formula, space group, case, functional, remark, result, experimental value
ordered ZnS0.5Se0.5(10-10) surface, "P63mc, hexagonal", film thickness 10.3 Å, HSEsol, -, conduction band minimum below the vacuum level 3.94 eV, -
CdHg3Te4, P-43m, "neutral Te vacancy, 32-atom cell", r²SCAN, -, average nearest-neighbor outward relaxation at the defect site -0.453 Å; largest displacement of a host atom 0.880 Å, -
3C-aluminum nitride(110) surface, -, film thickness 20.1 Å, revPBE+D3(BJ), -, ionisation energy 5.47 eV, "AlN (P63mc): ionisation energy = 9.5 eV (air-exposed epitaxial film, unchanged after sputter and anneal, synchrotron ARUPS)"
barium carbonate(001) surface, "Pnma, orthorhombic", film thickness 13.3 Å, PBE+D3, doubtful: it includes the strain energy of another functional's geometry, specific surface energy 0.67 J m⁻², -
Cd3SSe2, P3m1, "neutral Cd vacancy (site 3 of 6), 36-atom cell", PBEsol, "doubtful: the moment doesn't fit the electron count, so bands are partly filled on this k-mesh", calculated width of the largest electronic gap close to EF 0.659 eV; calculated HOMO-LUMO energy gap ΔEHL 0.000 eV, -
Ta2HfGe4Si2, "P2, monoclinic", -, PBEsol, -, theoretical density 10.38 g/cm^3; average nearest-neighbor distance 2.625 Å; cell parameter a 4.910 Å; lattice constant b 6.767 Å; lattice constant c 4.920 Å; lattice angle β of the conventional cell 119.8 deg, -
ordered Cd0.4Zn0.6S0.8Se0.2, "Cm, monoclinic", "neutral vacancy on the cadmium sublattice (V_{Cd}) (site 2 of 2), 30-atom host supercell, chemical potentials taken from the elemental phases", PBE+D2, doubtful: it includes the strain energy of another functional's geometry, formation enthalpy 3.70 eV, -
SiS2, -, "(110) film, about 14 Å thick, with O for the outermost S", HSE06, -, calculated band-gap energy 4.31 eV, -
In3GaN4, Pm, "Al substituting for Ga, 1 in 4", HSE06@PBE, -, calculated width of the largest electronic gap close to EF 1.188 eV; calculated HOMO-LUMO energy gap ΔEHL 1.188 eV, -
Pb2HfSi3N8, "Pm, monoclinic", -, PBE, doubtful, harmonic mean of the directional hole effective masses 1.326 m_0, -
YScAl2N4, R-3m, "neutral Sc vacancy, 32-atom cell", PBEsol, -, average nearest-neighbor outward relaxation at the defect site 0.087 Å; largest displacement of a host atom 0.096 Å, -
rock-salt titanium monocarbide(001) surface, -, film thickness 8.6 Å, PBEsol, -, specific surface energy 1.89 J m⁻², TiC (Fm-3m): mean surface energy = 1.19 J/m² (polycrystal)